Formula & Space group & Method & Result \\
\hline
MgIrIn2 & Cmcm & r²SCAN & zz component of the Mg electric-field-gradient tensor in its principal axis system -2.61 ×10²¹ V/m²; η of the EFG at Mg 0.98; magnitude of the Mg quadrupole coupling constant 12.6 MHz; highest nuclear quadrupole resonance frequency of magnesium 3.33 MHz; zz component of the In electric-field-gradient tensor in its principal axis system 9.54 ×10²¹ V/m²; η of the EFG at In 0.83 \\
Sr2Pt3Zn4Sn & P-4m2 & r²SCAN & bare conduction-electron plasma energy E$_{p}$ 4.54 eV; lowest of the three principal unscreened plasma energies 2.82 eV; lowest plasmon excitation energy 12.30 eV; plasmonic quality factor −ε$_{1}$/ε$_{2}$ at 633 nm 0.33; percentage of solar radiation absorbed by an opaque slab 36 %; luminous transmittance T$_{lum}$ for a 10 nm thin film 26 % \\